formula  symmetry  functional  result
clinopyroxene MgGeO3  #15  PBE  average bond length from Mg to its 6 closest atoms 2.119 Å
MgZn5Al4N8  #5  r2SCAN  average bond length from Mg to its 6 closest atoms 2.305 Å; average bond length from Zn to its 6 closest atoms 2.415 Å
CaMg3Cl8  #12  PBE+D3(BJ)  average bond length from Mg to its 6 closest atoms 2.528 Å; average bond length from Ca to its 6 closest atoms 2.682 Å
MgZn3F8  #71  PBEsol  average bond length from Mg to its 6 closest atoms 1.999 Å
MgZnSi2O6  #8  PBEsol  average bond length from Mg to its 6 closest atoms 2.239 Å; average bond length from Zn to its 6 closest atoms 2.242 Å